Calculated properties

C22H10O4 in P-1 by r2SCAN+rVV10 => average Bader charge of C 0.16 e, average Bader charge of H 0.10 e, average Bader charge of O -1.17 e
Hf5PtZn4 in P4/mmm by r²SCAN => average Bader charge of Hf 1.22 e, average Bader charge of Pt -1.94 e, average Bader charge of Zn -1.05 e